Simulation summary

(110)-oriented germanium with hydrogen surface termination outside the reaction site, band of the Ge-H stretch of GeH bonded to three Ge (2 modes per cell) at the reacting site after the step B2H6(g) → BH3* + BH3(g) (at two bonded surface atoms (bare Ge and bare Ge)), cell covering 1.4 square nanometres / rev-vdW-DF2 (remark: the product may have lower forms) / average length of the stretching bonds: 1.560 Å